Formula	Symmetry	Method	Result
Ta3GaB4	Pmmm, No. 47	r2SCAN	density 12.62 g/cm³; cohesive energy 6.99 eV/atom; states at Fermi level 0.419 per eV per atom
TiNi2ZnAl4	I4/mmm	r2SCAN	density 5.20 g/cm³; energy above competing phases 31 meV/atom; cohesive energy 4.26 eV/atom; states at Fermi level 0.49 per eV per atom